Computed values

AlN (aluminum nitride), aluminum-site iridium (Ir_Al), charge 0, spin 1, about C3v symmetry, nucleus: N with 3 Al at 1.85 to 1.88 Å and 1 Ir at 2.07 Å, 2.07 Å from the atom with the most spin, mean of 3 alike / PBEsol on HSE06 geometries / ¹⁴N isotropic hyperfine coupling constant: 4.74 MHz / nitrogen-14 anisotropic hyperfine parameter (A∥ − a)/2: -2.32 MHz / quadrupolar coupling constant CQ for nitrogen-14: 1.97 MHz / Voronoi spin population of the atom: 0.190 electrons
h-boron nitride (P63/mmc), boron-site magnesium (Mg_B), at the measured lattice, charge +1, spin 1, about C3v symmetry, nucleus: N with 2 B at 1.43 Å and 1 Mg at 1.99 Å, with the most spin, mean of 3 alike / DD-PBE0 on HSE06 geometries / ¹⁴N isotropic hyperfine coupling constant: 24.2 MHz / nitrogen-14 anisotropic hyperfine parameter (A∥ − a)/2: 14.2 MHz / quadrupolar coupling constant CQ for nitrogen-14: 2.95 MHz / Voronoi spin population of the atom: 0.547 electrons